| formula | space group | theory | shear modulus [GPa] | modulus of elasticity in tension [GPa] |
|---|---|---|---|---|
| Ge4CO6 | F-43m | r2SCAN | 50 | 125 |